DFT results

When tetragonal (P42/nmc) ZrO2 with C on 1.56% of the anion sites and compensating vacancies on 1.56% of the O sites (stress-free, Zr32CO62 cell) is calculated with r2SCAN+rVV10, the effective number of nearest neighbors of Zr is 6.7, the average bond length of Zr is 2.160 angstrom, the effective number of nearest neighbors of O is 3.4, the average bond length of O is 2.160 angstrom, the effective number of nearest neighbors of C is 4.0 and the average bond length of C is 2.161 angstrom.